r2SCAN gives a neutral Lu vacancy in LaLuO3 in P-3m1 (30-atom cell, from the pure elements) (remark: doubtful: it includes the strain energy of another functional's geometry) a formation energy of 13.44 eV. PET-MAD-S 1.6 (machine-learned potential) predicts that Ti2Nb2C3N in I4/mmm, tetragonal has an E_form of -1.10 eV atom⁻¹. PBE+D3(BJ) predicts that a freestanding sheet of monoclinic indium monoselenide (2 monolayers) has an IP of 5.46 eV. LDA gives Ge3C (10-10) in P63mc, hexagonal (film thickness 12.5 Å) a vacuum work function of 4.91 eV. PBEsol predicts that ordered TiPtGe0.5Si0.5 in R3m, rhombohedral has an electron band mass of 0.54 m_0. PBE predicts that ordered Zn0.75Cd0.25S0.5Se0.5 in Fmm2, orthorhombic has an electron band mass of 0.11 m_0. RPBE gives ordered Ge0.75Sn0.25 in P3m1, trigonal (remark: doubtful) a density of states within about 0.4 eV of the Fermi energy of 0.130 states/eV per atom. PBE predicts that ordered NiGe0.5Si0.5 (100) in P21, monoclinic (film thickness 14.0 Å) has a vacuum work function of 4.56 eV. PBE+D3(BJ) predicts that a freestanding sheet of GeSSe in P3m1, trigonal (2 monolayers) (remark: doubtful) has a vacuum work function of 5.48 eV. r2SCAN predicts that Ti2CN in Cmmm, orthorhombic has a density of states within about 0.4 eV of the Fermi energy of 0.294 states/eV per atom. revTPSS predicts that alpha-gallium oxide (0001) in R-3c, rhombohedral (film thickness 9.1 Å) has an IP of 6.88 eV. PBE gives YSc3Al2N6 in Pm, monoclinic an E_form of -1.49 eV atom⁻¹. PBE+D3 gives a neutral arsenic-on-aluminum antisite defect in CuAu-I In0.5Al0.5As (+2% biaxial (001) strain, 32-atom supercell, elemental reference states) (remark: doubtful: it includes the strain energy of another functional's geometry) a formation energy of 1.83 eV. PBEsol gives ScInGa2O6 (10-10) in P-3m1, trigonal (film thickness 5.7 Å) a surface energy of 0.88 J/m². WC predicts that a sheet of Nb2SnPtS8 has a density of states within about 0.4 eV of the Fermi energy of 0.438 states/eV per atom. r2SCAN gives hexagonal gadolinium oxide a net magnetic moment μ of 2.80 μB per atom.